## WPd6Ga (P4/mmm)
TM results
D(E) averaged from about 0.2 eV below to about 0.2 eV above EF: 0.705 states/eV per atom

## CrIr3 (Pm-3m), -0.75% uniaxial strain along [111]
r2SCAN+SOC results
D(E) averaged from about 0.2 eV below to about 0.2 eV above EF: 0.683 states/eV per atom
maximum site-projected spin moment: 2.447 Bohr magnetons
maximum absolute local orbital moment: 0.078 Bohr magnetons

## KCu3S2 (R-3m)
LDA results
D(E) averaged from about 0.2 eV below to about 0.2 eV above EF: 0.166 states/eV per atom

## CoCuO4 (Cmmm)
r2SCAN-L results
D(E) averaged from about 0.2 eV below to about 0.2 eV above EF: 0.620 states/eV per atom
degree of spin polarisation around EF: -31.86 %
maximum site-projected spin moment: 0.920 Bohr magnetons

## LaGaAsBi (C2221), at 1 GPa
PBEsol results
D(E) averaged from about 0.2 eV below to about 0.2 eV above EF: 0.091 states/eV per atom

## Pt3S4 (R-3m), at 1 GPa
PBEsol results
D(E) averaged from about 0.2 eV below to about 0.2 eV above EF: 0.313 states/eV per atom

## YSi2 (I41/amd), on the lattice of USi2
TM results
D(E) averaged from about 0.2 eV below to about 0.2 eV above EF: 0.424 states/eV per atom

## RaIrNiSe6 (P312), on the lattice of RaIrPtSe6
r2SCAN results
D(E) averaged from about 0.2 eV below to about 0.2 eV above EF: 0.542 states/eV per atom

## TaAgCu (P4/nmm), -1.5% uniaxial strain along [100], other dimensions held
optB88-vdW results
D(E) averaged from about 0.2 eV below to about 0.2 eV above EF: 0.393 states/eV per atom
strain energy: 2.895 meV atom⁻¹
uniaxial stress (tension positive): -4.071 GPa

## Sc4BiTe3 (Pmmm)
WC results
D(E) averaged from about 0.2 eV below to about 0.2 eV above EF: 0.702 states/eV per atom

## OsReO6, freestanding sheet, +3.2% biaxial strain in its plane
r2SCAN results
D(E) averaged from about 0.2 eV below to about 0.2 eV above EF: 0.305 states/eV per atom
degree of spin polarisation around EF: 33.21 %
maximum site-projected spin moment: 0.691 Bohr magnetons
mean normal membrane stress (tension positive): 9.635 N/m

## Sc2CoAs (Amm2), -2.4% biaxial strain in the (010) plane
r2SCAN results
D(E) averaged from about 0.2 eV below to about 0.2 eV above EF: 0.779 states/eV per atom
mean carrier speed at the Fermi energy: 2.283 10⁵ m/s
strain energy: 12.14 meV atom⁻¹
average in-plane stress (σxx + σyy)/2 (tensile > 0): -4.569 GPa

## Ru2RhAl4 (R-3m)
HSE06 results
D(E) averaged from about 0.2 eV below to about 0.2 eV above EF: 0.240 states/eV per atom
G_Hill: 75.39 GPa
E_Hill: 198.1 GPa
elastic stiffness constant C11: 300.6 GPa
elastic stiffness constant C12: 126.0 GPa
elastic stiffness constant C13: 109.4 GPa

## Ag8Ga (I4/mmm)
r2SCAN+rVV10 results
D(E) averaged from about 0.2 eV below to about 0.2 eV above EF: 0.284 states/eV per atom

## Eu2In6Cd (P-3m1)
r2SCAN results
D(E) averaged from about 0.2 eV below to about 0.2 eV above EF: 0.703 states/eV per atom
degree of spin polarisation around EF: 38.82 %
G_Hill: 17.24 GPa
E_Hill: 45.94 GPa
elastic stiffness constant C11: 69.93 GPa
elastic stiffness constant C12: 34.38 GPa

## RhPt3 (Pm-3m), -1.2% biaxial strain in the (001) plane
PBEsol results
D(E) averaged from about 0.2 eV below to about 0.2 eV above EF: 1.739 states/eV per atom
mean carrier speed at the Fermi energy: 3.575 10⁵ m/s
strain energy: 4.541 meV atom⁻¹
average in-plane stress (σxx + σyy)/2 (tensile > 0): -4.407 GPa

## HfZrI4Cl2 (C2)
rev-vdW-DF2 results
remark: doubtful
D(E) averaged from about 0.2 eV below to about 0.2 eV above EF: 0.516 states/eV per atom

## Pt3Ni (P4/mmm)
WC results
D(E) averaged from about 0.2 eV below to about 0.2 eV above EF: 1.523 states/eV per atom
mean carrier speed at the Fermi energy: 3.271 10⁵ m/s
degree of spin polarisation around EF: -16.10 %
maximum site-projected spin moment: 0.699 Bohr magnetons

## NbMoN2 (Pmma)
SCAN results
D(E) averaged from about 0.2 eV below to about 0.2 eV above EF: 0.441 states/eV per atom

## Hf3ScSb2 (P-4m2)
GAM results
D(E) averaged from about 0.2 eV below to about 0.2 eV above EF: 0.712 states/eV per atom

## WTi2Al3 (Amm2), +2.4% uniaxial strain along [001]
PBEsol results
D(E) averaged from about 0.2 eV below to about 0.2 eV above EF: 0.699 states/eV per atom
strain energy: 3.397 meV atom⁻¹
uniaxial stress (tension positive): 2.574 GPa

## TaCo4Ge5 (P4/mmm)
optB86b-vdW results
D(E) averaged from about 0.2 eV below to about 0.2 eV above EF: 0.809 states/eV per atom
degree of spin polarisation around EF: -44.80 %
maximum site-projected spin moment: 0.723 Bohr magnetons

## Ca2Au2Ga3Al (Cm), at 4 GPa
r2SCAN results
D(E) averaged from about 0.2 eV below to about 0.2 eV above EF: 0.276 states/eV per atom

## Mo2CrRuN4 (P-3m1)
PBEsol results
D(E) averaged from about 0.2 eV below to about 0.2 eV above EF: 0.684 states/eV per atom